Simulation summary

Compound; Symmetry; System; Theory; Remark; Result
Sc3CuIn3Si2; P-62m; -; PET-OMAD-S (machine-learned potential); -; "GH 42.00 GPa; Hill Young's modulus EH 109.2 GPa; single-crystal elastic constant C11 142.9 GPa; single-crystal elastic constant C12 80.11 GPa; single-crystal elastic constant C13 59.31 GPa; single-crystal elastic constant C33 140.2 GPa"
RaPbSO6; P312; -; PET-MAD-S 1.6 (machine-learned potential); -; lowest optical-branch frequency at the BZ center (negative for an imaginary mode) 58.76 cm-1
LiBaP; P4/nmm, #129; -; r²SCAN; -; calculated band gap 0.5 eV
ordered Cd0.5Hg0.25Mg0.25S; Pmm2, #25; -; r2SCAN+SOC; -; volume 25 Å³/atom
LaBi2O4I; P4/mmm, #123; -; DD-r2SCANH+SOC; -; calculated band gap 2.0 eV
NaAgHgGeSSe3; P1; -; TM; doubtful; direction-averaged hole mass mh (harmonic mean) 1.084 mₑ
In3Al2NP4; Imm2, #44; -; PBEsol; -; volume 21 Å³/atom
TaVGe; Fmmm, #69; -; vdW-DF-C09; -; density of states N(E) averaged over approximately EF ± 0.2 eV 0.883 states/eV per atom
Hf3ZrCN3; Pm-3m, #221; -; HSE06; -; calculated band gap 0.0 eV
BeCu2SnSe2S2; C2; -; r2SCAN+SOC; -; E_f -0.6 eV per atom
KBaLaWO6; F-43m, #216; -; PBEsol0; -; calculated band gap 4.6 eV
In5GaAl2O12; P1; +3% biaxial strain in the (100) plane; PET-OMAD-S (machine-learned potential); -; "strain energy per atom 14.42 meV/atom; average in-plane stress (tensile positive) 6.380 GPa"